DFT results

tetragonal ordered Cs₀.₅K₀.₅HBr₂ (I422, tetragonal)
functional: DFT (LDA)
bulk modulus: 17 GPa

orthorhombic MgThN₂ (Pmmn, orthorhombic)
functional: rVV10+SOC
bulk modulus: 100 GPa

orthorhombic LiFeSeS (I2₁2₁2₁, orthorhombic)
functional: SevenNet-l3i5 (machine-learned potential)
remark: not the ground state
bulk modulus: 44 GPa

trigonal ScY₃Ga₂N₆ (P3m1, trigonal)
functional: MACE-MPA-0+D3(BJ) (machine-learned potential)
bulk modulus: 108 GPa

cubic MgLu₂O₄ (Fd3̄m, cubic)
functional: PET-OMat-S+D3(BJ) (machine-learned potential)
bulk modulus: 133 GPa

Ca4GaSn (P4/mmm)
functional: PET-MAD-S 1.6 (machine-learned potential)
bulk modulus: 28 GPa

tetragonal Ta₃VPt₄ (I4/mmm, tetragonal)
functional: DFT-PBEsol
bulk modulus: 270 GPa

monoclinic FeIr₃ (P2/m, monoclinic)
functional: SevenNet-l3i5 (machine-learned potential)
bulk modulus: 254 GPa

cubic ScTiMo₄ (F4̄3m, cubic)
functional: PET-MAD-S 1.6 (machine-learned potential)
bulk modulus: 165 GPa

orthorhombic Ca₂NiP (Amm2, orthorhombic)
functional: SevenNet-0 (machine-learned potential)
bulk modulus: 53 GPa

orthorhombic Mg₂ZrO₄ (Imma, orthorhombic)
functional: DFT-PBEsol
bulk modulus: 140 GPa

Ba2AgMg (Amm2)
functional: DFT-PBEsol
bulk modulus: 19 GPa

Cd5S2SeTe2 (I-4m2)
functional: DFT-PBEsol
bulk modulus: 50 GPa

Al2In2GaN5 (R-3m)
functional: DFT-PBEsol
bulk modulus: 217 GPa

trigonal ordered Cd₀.₇₅Hg₀.₂₅Se₀.₅Te₀.₅ (P3m1, trigonal)
functional: vdW-DF2
bulk modulus: 32 GPa

rhombohedral ordered Hg₀.₅Zn₀.₅S₀.₅Te₀.₅ (R3m, rhombohedral)
functional: MACE-MPA-0 (machine-learned potential)
bulk modulus: 42 GPa

tetragonal MoRh₆Al (P4/mmm, tetragonal)
functional: PET-OMAD-S (machine-learned potential)
bulk modulus: 252 GPa

tetragonal Pt₈NiAu (P4/m, tetragonal)
functional: DFT-PBEsol
bulk modulus: 264 GPa

trigonal NbReS₃Se (P3m1, trigonal)
functional: rVV10
bulk modulus: 53 GPa

cubic MgHfIrTl (F4̄3m, cubic)
functional: DFT (LDA)
bulk modulus: 163 GPa

orthorhombic MgGaAl (Imma, orthorhombic)
functional: PET-OMAD-S (machine-learned potential)
bulk modulus: 58 GPa

orthorhombic VMoP₂ (Pmc2₁, orthorhombic)
functional: PET-MAD-S 1.6 (machine-learned potential)
bulk modulus: 162 GPa

rhombohedral CdAlPS (R3m, rhombohedral)
functional: DFT (LDA)
bulk modulus: 79 GPa

cubic CoNi₃Al₈ (Pm3̄m, cubic)
functional: PET-OMat-S (machine-learned potential)
bulk modulus: 107 GPa